Computed values

compound  symmetry  case  method  result
Mo4STe7  P3m1  -  rev-vdW-DF2  cell parameter a 3.489 Å; unit-cell parameter c 27.64 Å
Ga₂In₂Se₃Te  P3m1, trigonal  neutral Se on the Te site (Se_Te), 32-atom supercell, referenced to the pure elements  PBE+D3(BJ)  ΔEf -0.68 eV
FeNi (11-20)  P-6m2, hexagonal  film 7.4 angstroms in thickness  GGA-PBEsol  electron work function 4.34 eV
NbW₃ (010)  Cmmm, orthorhombic  film 6.7 angstroms in thickness  GGA-PBEsol  surface energy γ 3.42 J/m2
AlAs₄Ga₄Sb  Cm, monoclinic  -  optB88-vdW  formation energy per atom -0.34 eV/atom
ordered Si₀.₃₇₅Ge₀.₆₂₅  P1, triclinic  -  PET-OMAD-S (machine-learned potential)  cell volume per atom 19.6 Å³/atom
TaNbAs2SbP  Cm  -  GGA-PBEsol  D_calc 8.676 g/cm^3; mean nearest-neighbour (NN) spacing 2.620 Å; cell parameter a 9.454 Å; lattice parameter b 3.387 Å; unit-cell parameter c 13.91 Å; angle β between the conventional lattice vectors a and c 97.84 °
Ba2ZrTiO6  Fm-3m  neutral Ti-on-Zr antisite, 40-atom cell, from the pure elements  GGA-PBEsol  ΔEf 0.89 eV
MgO₃Zn₂  P3m1, trigonal  Ni substitutional on Zn (Ni_Zn) (site 1 of 2), doped with 25% nickel  PBEsol0  maximum site-projected spin moment 1.650 μB
diamond cubic elemental silicon (001)  Fd-3m, cubic  H-passivated thin film, t = 5.4 Å  HSE06  CBM depth below vacuum 3.10 eV
TiSSe  P3m1  sheet, 1 layer  r²SCAN  mean density of states in a window of roughly ±0.2 eV centred on EF 0.202 states/eV per atom
HfMg  P-6m2  (11-20) surface, 6.1 Å film  GGA-PBE  mean nearest-neighbour (NN) spacing 2.932 Å; slab thickness between the outermost nuclei 4.697 Å; closest atom–atom distance 2.834 Å